First-principles data

decomposition of adsorbed RhCl(PF₃)₂ to adsorbed RhCl(PF₃) and adsorbed PF₃ on Rh(211) with 7.9 preadsorbed O atoms per nm², cell cross-section 1.78 nm^2
functional: RPBE//rev-vdW-DF2
remark: the surface itself rearranges; the layer rearranges into a higher form than its reference, and a lower one may exist; it may split as it lands; the barrier may be far too high, as the path may not begin at the reactant's lowest pose
intrinsic activation energy of the surface step, from the adsorbed reactant: 0.86 eV